Simulation summary

Task: estimate the HSE06 hybrid DFT result for tetragonal Mg₃Au₂In(101) (P4/mmm, tetragonal) (6.3 Å film) (remark: doubtful: it includes the strain energy of another functional's geometry).
Answer: surface energy 0.90 J/m²

Q: What does GGA-PBEsol give for trigonal Sr₃SSe₂(112̄0) (P3̄m1, trigonal) (10.8 Å film)?
A: The surface energy is 0.83 J/m².

Task: estimate the r2SCAN+SOC result for the (100) surface of LaAu2Zn2 (I4/mmm) (8.2 Å film) (remark: doubtful: it includes the strain energy of another functional's geometry).
Answer: surface energy 1.13 J/m²

Q: What does GGA-PBEsol give for tetragonal LaRh₂P₂(100) (P4/nmm, tetragonal) (12.5 Å film)?
A: The surface energy is 1.22 J/m².

Task: estimate the SevenNet-l3i5 (machine-learned potential) result for hexagonal Ti₃Mo₃Ge₂Si(101̄0) (P6̄2m, hexagonal) (6.0 Å film).
Answer: surface energy 1.89 J/m²

Task: estimate the PET-OMat-S (machine-learned potential) result for trigonal Cu₂FeAlO₄(112̄0) (P3̄m1, trigonal) (5.6 Å film).
Answer: surface energy 1.05 J/m²

Q: What does optB86b-vdW give for the (001) surface of TaRh (P2/m) (18.1 Å film) (remark: doubtful: it includes the strain energy of another functional's geometry)?
A: The surface energy is 2.61 J/m².

Task: estimate the r2SCAN meta-GGA result for orthorhombic VW₃N₄(100) (Imm2, orthorhombic) (5.7 Å film).
Answer: surface energy 2.29 J/m²